Simulation summary

GaTeSiAs (space group P3m1); rev-vdW-DF2 (remark: without LO-TO splitting); highest Γ-point phonon frequency 415 cm-1
In2Ga2S5Se (space group No. 5); PET-OMat-S (machine-learned potential) (remark: without LO-TO splitting); highest Γ-point phonon frequency 323 cm-1
PdSbF6 (space group No. 225); PET-MAD-S 1.6 (machine-learned potential) (remark: without LO-TO splitting); highest Γ-point phonon frequency 543 cm-1
VPd2NiGe2 (space group No. 115); MACE-MPA-0 (machine-learned potential) (remark: without LO-TO splitting); highest Γ-point phonon frequency 260 cm-1
La3Rh2In3 (space group C2/m); PET-OMAD-S (machine-learned potential) (remark: without LO-TO splitting); highest Γ-point phonon frequency 196 cm-1
SrPS4 (space group No. 2); GGA-PBEsol (remark: without LO-TO splitting); highest Γ-point phonon frequency 608 cm-1
Sc3CoIn2 (space group No. 123); GGA-PBEsol (remark: without LO-TO splitting); highest Γ-point phonon frequency 268 cm-1
Cr2HfVN4 (space group No. 160); GGA-PBEsol (remark: doubtful; without LO-TO splitting); highest Γ-point phonon frequency 611 cm-1
IrPd2Te6 (space group No. 162); GGA-PBEsol (remark: without LO-TO splitting); highest Γ-point phonon frequency 188 cm-1
Ti2Ta4Nb (space group No. 2); GGA-PBEsol (remark: without LO-TO splitting); highest Γ-point phonon frequency 203 cm-1
PtPd5Cu6 (space group No. 65); GGA-PBEsol (remark: without LO-TO splitting); highest Γ-point phonon frequency 239 cm-1
Ni8ZnSi2 (space group No. 71); MACE-MPA-0 (machine-learned potential) (remark: without LO-TO splitting); highest Γ-point phonon frequency 355 cm-1
Ru2NiAl2 (space group No. 107); PET-OMat-S (machine-learned potential) (remark: without LO-TO splitting); highest Γ-point phonon frequency 322 cm-1
TaNbInC (space group No. 187); PET-OMat-S (machine-learned potential) (remark: without LO-TO splitting); highest Γ-point phonon frequency 649 cm-1
ordered Hf0.75Ti0.25As (space group No. 156); GGA-PBEsol (remark: without LO-TO splitting); highest Γ-point phonon frequency 288 cm-1
Ti4SnC2P (space group No. 187); PET-OMat-S (machine-learned potential) (remark: without LO-TO splitting); highest Γ-point phonon frequency 590 cm-1
Hf2V3Fe (space group No. 194); PET-OMat-S (machine-learned potential) (remark: without LO-TO splitting); highest Γ-point phonon frequency 326 cm-1
ScPd6Ga2 (space group No. 12); GGA-PBEsol (remark: without LO-TO splitting); highest Γ-point phonon frequency 259 cm-1
Rb4IrO4 (space group C2/m); GGA-PBEsol (remark: without LO-TO splitting); highest Γ-point phonon frequency 695 cm-1
IrNi3 (space group P4/mmm); PET-OMat-S (machine-learned potential) (remark: without LO-TO splitting); highest Γ-point phonon frequency 262 cm-1
Co7Ni2 (space group No. 162); PET-OMat-S (machine-learned potential) (remark: without LO-TO splitting); highest Γ-point phonon frequency 259 cm-1
Ta5Mo2 (space group No. 139); MACE-MPA-0 (machine-learned potential) (remark: without LO-TO splitting); highest Γ-point phonon frequency 214 cm-1
Hf2Ti4In2C (space group I4/mmm); GGA-PBEsol (remark: without LO-TO splitting); highest Γ-point phonon frequency 596 cm-1
TiSTe (space group No. 10); rVV10 (remark: without LO-TO splitting); highest Γ-point phonon frequency 336 cm-1